DFT results

When the initial uptake of MoCl5 after the inhibitor bis(dimethylamino)dimethylsilane (100 Pa; a full layer wherever it stays) on clean Pt(111) compared with amorphous SiO₂ with an OH density of 4.1 nm⁻² (precursor at 10 Pa) is calculated with transition-state theory on rev-vdW-DF2//r2SCAN+rVV10 (no better than guessing on published processes) (remark: this method missed its lab check on sticking probabilities; first steps on ideal surfaces, not a film's selectivity; one patch of a glass that a learned potential made; the slab has a lower form; this approach missed its lab check on selectivity; uptake on Pt(111) may be too high), the log10 of the uptake rate on Pt(111) over that on SiO2 (250 °C) is 9.2.